DFT results

trigonal Ag6Ge2NiO6 (P-31m)
functional: r²SCAN
density: 8.08 g/cm³
energy above competing phases: -17 meV/atom
cohesive energy: 4.07 eV/atom
states at Fermi level: 0.06 per eV per atom

orthorhombic CoMnZn2 (Immm)
functional: r²SCAN
density: 7.91 g/cm³
energy above competing phases: -12 meV/atom
cohesive energy: 2.86 eV/atom
states at Fermi level: 0.34 per eV per atom

trigonal La4O15RaTi4 (P-3c1)
functional: r²SCAN
density: 6.70 g/cm³
energy above competing phases: 35 meV/atom
cohesive energy: 6.83 eV/atom

cubic Laves phase Cr2Ta
functional: LDA
density: 12.04 g/cm³
energy above competing phases: -56 meV/atom
states at Fermi level: 1.03 per eV per atom
measured: Cr2Ta (C14, P63/mmc): density 11.2 g/cm³

tetragonal AlSe6Si2 (I-42d)
functional: r²SCAN+rVV10
density: 4.09 g/cm³
energy above competing phases: 96 meV/atom
cohesive energy: 3.80 eV/atom
states at Fermi level: 0.66 per eV per atom

tetragonal Ba2CuMoO6 (I4/mmm)
functional: r²SCAN+U
density: 6.57 g/cm³
energy above competing phases: 12 meV/atom

cubic Al3Au4 (Im-3m)
functional: r²SCAN
density: 11.97 g/cm³
energy above competing phases: 55 meV/atom
cohesive energy: 3.82 eV/atom
states at Fermi level: 0.24 per eV per atom

W12Si23Bi4As (I4/mmm)
functional: r²SCAN
density: 10.01 g/cm³

monoclinic B6CrLi2MgP12Re2 (Cm)
functional: r²SCAN
density: 4.61 g/cm³
energy above competing phases: 87 meV/atom
cohesive energy: 4.68 eV/atom

wurtzite BeS
functional: r²SCAN
density: 2.36 g/cm³
energy above competing phases: 8 meV/atom
cohesive energy: 4.59 eV/atom
measured: BeS (F-43m): cohesive energy 200 kcal/mol (four-coordinate structure); BeS (cubic, F-43m): density 2.36 g/cm³ (298 K)

triclinic B12KN15 (P1)
functional: r²SCAN+rVV10
density: 2.08 g/cm³
cohesive energy: 6.52 eV/atom

α-ThSi2-type LaSi2 (I41/amd)
functional: r²SCAN
density: 4.93 g/cm³
states at Fermi level: 0.44 per eV per atom
measured: density 5.14 g/cm³ (X-ray)

rhombohedral AlCuO4Si (R-3)
functional: r²SCAN+U
density: 3.61 g/cm³
energy above competing phases: 106 meV/atom

tetragonal Sb3Te5Y4 (P-42m)
functional: r²SCAN+rVV10
density: 6.67 g/cm³
energy above competing phases: 32 meV/atom
cohesive energy: 4.52 eV/atom

TiV2O7 (Cmmm)
functional: r²SCAN+U
density: 2.96 g/cm³
energy above competing phases: 50 meV/atom

TlCuO2 (Cmcm)
functional: r²SCAN+U
density: 7.40 g/cm³